First-principles data

monoclinic Bi₅Zr₂O₁₂ [C2/m], (100) surface, top layer Bi, then Bi and 2 O
functional: r2SCAN
outer atoms move out from slab middle (Bi): -0.50 Å

monoclinic GeAs₂O₄ [P2₁/c], selenium substitutional on arsenic (Se_As), Wyck. 4e, frac. coords 0.38 0.14 -0.0, defect's lowest-energy growth limit
functional: r²SCAN with HSE06 band edges
formation energy with Fermi level at valence band top (charge +1): 1.27 eV
formation energy with Fermi level at valence band top (charge 0): 3.25 eV
formation energy with Fermi level at valence band top (charge -1): 4.51 eV
formation energy with Fermi level at valence band top (charge -2): 6.72 eV
formation energy with Fermi level at valence band top (charge -3): 8.27 eV

LuY3O6 [C2], Lu vacancy, site 2a at 0 0.5 0, in the growth that favours it most
functional: r²SCAN with HSE06 band edges
formation energy with Fermi level at valence band top (charge +3): 3.76 eV
formation energy with Fermi level at valence band top (charge +2): 4.04 eV
formation energy with Fermi level at valence band top (charge +1): 4.95 eV
formation energy with Fermi level at valence band top (charge 0): 6.02 eV
formation energy with Fermi level at valence band top (charge -2): 9.11 eV
formation energy with Fermi level at valence band top (charge -3): 11.04 eV

rhombohedral HfS₂ [R3̄m], aluminum substitutional on hafnium (Al_Hf)
functional: r²SCAN+rVV10 with HSE06 band edges
remark: further charges may be stable
unpaired electrons (charge 0): 1
unpaired electrons (charge -1): 0.00